Calculated properties

With transition-state theory on r2SCAN+rVV10 (no better than guessing on published processes), we obtain for the initial uptake of tetrakis(dimethylamido)hafnium after the inhibitor pyrrole (100 Pa; a full layer wherever it stays) on pristine W(110) compared to a-HfO2 with a surface OH density of 6.7 per nm² (precursor at 10 Pa) (remark: this method missed its lab check on sticking probabilities; first steps on ideal surfaces, not a film's selectivity; one patch of a glass that a learned potential made; this approach missed its lab check on selectivity; uptake on HfO2 is rough; uptake on W(110) is rough) a log10 of the ratio of the uptake rate on W(110) to that on HfO2 at 150 °C of -11.0.